First-principles data

- orthorhombic Ba₂GeP (space group Pnma, #62): r²SCAN+rVV10, from the Fermi surface average plasma frequency 1.65 eV
- cubic dimagnesium germanide: r2SCAN ion-clamped dielectric constant (r²SCAN) 13.03 [measured: electronic permittivity = 13.9]
- orthorhombic Sr₅Hg₇Ti₁₂O₃₆ (space group Immm, #71): r2SCAN calculated bandgap 2.05 eV
- orthorhombic MgZnPI (space group Pna2₁, #33): r2SCAN ΔEf -0.68 eV/atom